DFT results

GaAl3N3As (P3m1, No. 156) was studied in rSCAN, where its density of states within about 0.2 eV of the Fermi level equals 0.070 states/eV per atom. TiV2N (P4/nmm) (on the lattice of ZrV2N) was studied in GGA-PBEsol, where its density of states within about 0.2 eV of the Fermi level equals 0.849 states/eV per atom, its shear modulus (Hill average) equals 58.14 GPa, its Young's modulus (Hill average) equals 152.5 GPa, its elastic constant C11 equals 218.9 GPa, its elastic constant C12 equals 69.50 GPa and its elastic constant C13 equals 89.78 GPa. Within r2SCAN-L, Ti3GaC (Pm-3m, No. 221) (under biaxial strain of +3% in the (001) plane) is found to have a density of states within about 0.2 eV of the Fermi level of 0.723 states/eV per atom, an energy relative to the unstrained cell of 25.88 meV/atom and a mean in-plane stress, positive in tension of 9.605 GPa. NbFe2 (Fd-3m, No. 227) was studied in r²SCAN, where its density of states within about 0.2 eV of the Fermi level equals 1.039 states/eV per atom, its spin polarisation near the Fermi level equals 42.84 %, its shear modulus (Hill average) equals 88.45 GPa, its Young's modulus (Hill average) equals 228.1 GPa, its elastic constant C11 equals 280.9 GPa and its elastic constant C12 equals 130.6 GPa. Within vdW-DF-C09, CaAg2Si2 (I4/mmm, No. 139) (under biaxial strain of -2.4% in the (100) plane) is found to have a density of states within about 0.2 eV of the Fermi level of 0.273 states/eV per atom, an energy relative to the unstrained cell of 12.42 meV/atom and a mean in-plane stress, positive in tension of -4.564 GPa. MnFe (P-6m2, No. 187) (64% unlike-species pairs, P-6m2 ordering) was studied in HISS, where its density of states within about 0.2 eV of the Fermi level equals 0.353 states/eV per atom, its spin polarisation near the Fermi level equals -40.33 % and its largest spin moment on one atom equals 3.979 μB. FeCo2Al4 (I4/mmm, No. 139) was studied in WC, where its density of states within about 0.2 eV of the Fermi level equals 0.475 states/eV per atom and its largest spin moment on one atom equals 0.000 μB. Within LDA, TiTaNb (P3m1, No. 156) is found to have a density of states within about 0.2 eV of the Fermi level of 1.499 states/eV per atom and a mean Fermi velocity of 2.832 10⁵ m/s. A sheet of Ge2S3Te (-1.6% biaxial strain in its plane) was studied in HSE06, where its density of states within about 0.2 eV of the Fermi level equals 0.183 states/eV per atom. Ti4Ge3O (Cmmm, No. 65) was studied in BLYP, where its density of states within about 0.2 eV of the Fermi level equals 0.696 states/eV per atom. CoAu4Cu3 (Pmmm) was studied in GGA-PBEsol, where its density of states within about 0.2 eV of the Fermi level equals 0.629 states/eV per atom, its spin polarisation near the Fermi level equals -58.66 % and its largest spin moment on one atom equals 1.634 μB. CuSnBi (I4mm, No. 107) was studied in BEEF-vdW, where its density of states within about 0.2 eV of the Fermi level equals 0.476 states/eV per atom. Within r²SCAN, EuAgAl3 (I4mm, No. 107) is found to have a density of states within about 0.2 eV of the Fermi level of 0.984 states/eV per atom, a spin polarisation near the Fermi level of 63.62 %, a shear modulus (Hill average) of 39.03 GPa, a Young's modulus (Hill average) of 98.57 GPa, an elastic constant C11 of 121.9 GPa and an elastic constant C12 of 26.82 GPa. CoNiW2P4 (P-3m1, No. 164) (under +1.5% shear between [0001] and [1-100]) was studied in GGA-PBEsol, where its density of states within about 0.2 eV of the Fermi level equals 0.317 states/eV per atom, its energy relative to the unstrained cell equals 1.585 meV/atom and its shear stress equals 2.607 GPa. Within WC, Ru3Ge (Fm-3m, No. 225) is found to have a density of states within about 0.2 eV of the Fermi level of 1.410 states/eV per atom, a mean Fermi velocity of 2.247 10⁵ m/s, a spin polarisation near the Fermi level of 6.39 % and a largest spin moment on one atom of 0.839 μB. Within GGA-PBEsol, W3CrB4 (Imm2, No. 44) (uniaxial ε_[100] = +1.5%, ε_⊥ = 0) is found to have a density of states within about 0.2 eV of the Fermi level of 0.459 states/eV per atom, an energy relative to the unstrained cell of 3.742 meV/atom and a uniaxial stress, positive in tension of 8.206 GPa. MgHfPtZn (P42/mmc, No. 131) (biaxially strained by +3.6% in the (001) plane, cell otherwise fixed) was studied in mBEEF, where its density of states within about 0.2 eV of the Fermi level equals 0.463 states/eV per atom, its energy relative to the unstrained cell equals 28.57 meV/atom and its mean in-plane stress, positive in tension equals 7.134 GPa. Within SCAN+rVV10, ZrFeSb (P63mc) is found to have a density of states within about 0.2 eV of the Fermi level of 0.408 states/eV per atom, a spin polarisation near the Fermi level of -14.66 % and a largest spin moment on one atom of 1.922 μB. Within r²SCAN, W2Co3Ag3 (Amm2) (+0.75% shear strain between [100] and [001]) is found to have a density of states within about 0.2 eV of the Fermi level of 0.965 states/eV per atom, an energy relative to the unstrained cell of 0.120 meV/atom and a shear stress of 0.383 GPa. Ba2BiVN4 (P4mm, No. 99) (external pressure of 16 GPa) was studied in GGA-PBEsol, where its density of states within about 0.2 eV of the Fermi level equals 0.220 states/eV per atom. Zr2TaS5Te (Cm, No. 8) (under biaxial strain of +1% in the (001) plane) was studied in r2SCAN-L, where its density of states within about 0.2 eV of the Fermi level equals 0.407 states/eV per atom. Ba2CuP2 (Cmc21, No. 36) (under +1.5% shear between [100] and [001]) was studied in r²SCAN, where its density of states within about 0.2 eV of the Fermi level equals 0.587 states/eV per atom, its energy relative to the unstrained cell equals 0.352 meV/atom and its shear stress equals 0.254 GPa. Fe2PtNiN (P4/mmm) (at 5 GPa) was studied in r²SCAN, where its density of states within about 0.2 eV of the Fermi level equals 0.539 states/eV per atom, its spin polarisation near the Fermi level equals -66.75 %, its largest spin moment on one atom equals 2.842 μB and its orbital moment of the most magnetic element equals 0.046 μB. Within r2SCAN+D3(BJ), VSn2S6 (C2/m) is found to have a density of states within about 0.2 eV of the Fermi level of 0.138 states/eV per atom, a spin polarisation near the Fermi level of 83.06 %, a shear modulus (Hill average) of 22.10 GPa, a Young's modulus (Hill average) of 55.36 GPa, a largest spin moment on one atom of 1.127 μB and a Poisson's ratio (Hill average) of 0.252. NbCr2InB4 (Pmmm, No. 47) was studied in r²SCAN, where its density of states within about 0.2 eV of the Fermi level equals 0.465 states/eV per atom. CaPb3 (Pm-3m, No. 221) was studied in r²SCAN (remark: doubtful), where its density of states within about 0.2 eV of the Fermi level equals 0.480 states/eV per atom and its mean Fermi velocity equals 4.920 10⁵ m/s. Within r²SCAN, Nb8Pb (I4/mmm, No. 139) is found to have a density of states within about 0.2 eV of the Fermi level of 1.081 states/eV per atom, a shear modulus (Hill average) of 31.43 GPa, a Young's modulus (Hill average) of 88.50 GPa, an elastic constant C11 of 181.4 GPa, an elastic constant C12 of 154.4 GPa and an elastic constant C13 of 134.9 GPa. Within HSE06, AuPbBi (P3m1, No. 156) (under biaxial strain of +1% in the (0001) plane) is found to have a density of states within about 0.2 eV of the Fermi level of 0.344 states/eV per atom and a mean Fermi velocity of 9.542 10⁵ m/s. Within r²SCAN, Sn3VN (C2/m, No. 12) (remark: doubtful: the cells may differ in a second way, such as a distortion that only some of them made, so their differences needn't come from the stated change) is found to have a density of states within about 0.2 eV of the Fermi level of 0.516 states/eV per atom. Within GGA-PBEsol, WV3C2N2 (P-6m2) (on the lattice of CrV3C2N2) is found to have a density of states within about 0.2 eV of the Fermi level of 0.669 states/eV per atom. Within r²SCAN, Zr2ZnN (Cmcm, No. 63) is found to have a density of states within about 0.2 eV of the Fermi level of 0.449 states/eV per atom, a shear modulus (Hill average) of 94.86 GPa, a Young's modulus (Hill average) of 234.8 GPa, a Poisson's ratio (Hill average) of 0.238, a longitudinal speed of sound in a polycrystal of 6.292 km/s and a transverse speed of sound in a polycrystal of 3.690 km/s. MnFe2Si (Fm-3m) (+3% biaxial strain in the (001) plane, other dimensions held) was studied in LDA+SOC, where its density of states within about 0.2 eV of the Fermi level equals 1.018 states/eV per atom, its largest spin moment on one atom equals 2.445 μB and its largest orbital moment on one atom, in size equals 0.018 μB.